antiperovskite Mn3IrN [Pm-3m]; r²SCAN; magnetic moment 0.00 Bohr magnetons per atom
monoclinic CdAl4Sb4S [Cm, monoclinic]; r2SCAN+rVV10; magnetic moment 0.00 Bohr magnetons per atom
La2Ru2Si2C [C2/m]; GGA-PBEsol; magnetic moment 0.00 Bohr magnetons per atom
orthorhombic ScZrGe4 [Pmmn, orthorhombic]; r²SCAN; magnetic moment 0.00 Bohr magnetons per atom
AcOBr [P4/nmm]; rev-vdW-DF2; magnetic moment 0.00 Bohr magnetons per atom
orthorhombic Rb3Cd7 [Cmmm, orthorhombic]; r²SCAN; magnetic moment 0.00 Bohr magnetons per atom
trigonal ZrTa2C3 [P-3m1, trigonal]; r²SCAN; magnetic moment 0.00 Bohr magnetons per atom
tetragonal BiSc2O2 [I4/mmm, tetragonal]; r²SCAN; magnetic moment 0.00 Bohr magnetons per atom
hexagonal Ba5Nb3O13 [P6_3/m, hexagonal]; GGA-PBEsol; magnetic moment 0.00 Bohr magnetons per atom
perovskite CaMoO3; r2SCAN+U; magnetic moment 0.00 Bohr magnetons per atom
tetragonal TiRhAl5 [P4/mmm, tetragonal]; r²SCAN; magnetic moment 0.00 Bohr magnetons per atom
Co2GaAl [P4/mmm]; r²SCAN; magnetic moment 0.00 Bohr magnetons per atom
BaSb2O(BO3)2 [Cmcm]; r²SCAN; magnetic moment 0.00 Bohr magnetons per atom
CuZn2AlS4 [I-42m]; r²SCAN; magnetic moment 0.00 Bohr magnetons per atom
Fe13Co3 [P4/mmm]; r²SCAN; magnetic moment 2.48 Bohr magnetons per atom
Cs2SbBr5 [I4mm]; r2SCAN+rVV10; magnetic moment 0.00 Bohr magnetons per atom